GaAl3As3Sb (space group Pmm2); GFN1-xTB (tight binding); softest optical mode frequency at q = 0 (negative if unstable) -38.52 1/cm
cubic perovskite CsCaCl3 (space group Pm-3m); r2SCAN meta-GGA; softest optical mode frequency at q = 0 (negative if unstable) 50.00 1/cm
ScB4N5 (space group R3m); SevenNet-0 (machine-learned potential); softest optical mode frequency at q = 0 (negative if unstable) -102.0 1/cm
A15 AuZr3; DFT (PBEsol); softest optical mode frequency at q = 0 (negative if unstable) 88.86 1/cm
Cu5Ir3 (space group No. 35); PET-OMat-S (machine-learned potential); softest optical mode frequency at q = 0 (negative if unstable) 59.54 1/cm
layered hexagonal AlN; DFT (PBE) (remark: doubtful); softest optical mode frequency at q = 0 (negative if unstable) 201.4 1/cm
Ge7C (space group No. 156); PET-MAD-S 1.6 (machine-learned potential); softest optical mode frequency at q = 0 (negative if unstable) 52.25 1/cm
SnSi2Ge3 (space group No. 119), +1.5% biaxial strain in the (001) plane; r2SCAN meta-GGA; softest optical mode frequency at q = 0 (negative if unstable) 68.18 1/cm
BaHfN2 (space group R3m), -1.2% biaxial strain in the (0001) plane; DFT (PBEsol); softest optical mode frequency at q = 0 (negative if unstable) 66.66 1/cm; ε∞ (isotropic average) 7.235
ordered Cd0.5Hg0.5Cl2 (space group No. 12); PET-MAD-S 1.6+D3(BJ) (machine-learned potential); softest optical mode frequency at q = 0 (negative if unstable) 34.32 1/cm
rhombohedral LaGaO3; PET-MAD-S 1.6+D3(BJ) (machine-learned potential); softest optical mode frequency at q = 0 (negative if unstable) -36.31 1/cm
B2 AlPt, -0.75% biaxial strain in the (001) plane; MEAM (force field); softest optical mode frequency at q = 0 (negative if unstable) 353.9 1/cm